Calculated properties

| Compound | Space group | System | Theory | Remark | Result |
|---|---|---|---|---|---|
| Ba3Ga2 | P4/mbm | neutral Ba vacancy (15-fold site), 40-atom cell, Ba-rich | hybrid DFT (HSE06) | doubtful: it includes the strain energy of another functional's geometry | formation energy E<sub>f</sub> 1.60 eV |
| Ba<sub>3</sub>Rh | No. 63 | - | DFT-PBEsol | - | electronic DOS in a window of about ±0.2 eV centered on the Fermi energy 0.924 states/eV per atom |